Computed values

When an isolated slab with 6 metal-atom layers built from bulk P42/nmc HfO2 in the (101) orientation (indexed on a 3.6 × 3.6 × 5.2 Å cell, bare, doped with 1 Ca for Hf and 1 O vacancy per 45 Å² cell, dopants in the middle layers) is calculated with one-shot HSE06 on r2SCAN+rVV10 orbitals and geometries (remark: not checked against measurements; the doped film is only metastable), the solution energy (taking up rock-salt CaO and giving off monoclinic HfO2) is -0.278 eV per Ca.